Calculations on N_O near the a-Al$_2$O$_3$/a-InGaZn$_4$O$_7$ interface (1.0 Å into the amorphous InGaZn4O7 from interface 1, at a site bonded to 1 Al + 2 Ga + 1 Zn) with HSE06 (remark: one site in one model; a metastable level; this method missed its lab check) yield a transition level above valence band of amorphous InGaZn4O7 (0/-1) of 1.25 eV, a transition level below conduction band of amorphous InGaZn4O7 (0/-1) of 1.22 eV, a transition level above valence band of amorphous Al2O3 (0/-1) of 1.08 eV and a transition level below conduction band of amorphous Al2O3 (0/-1) of 4.36 eV.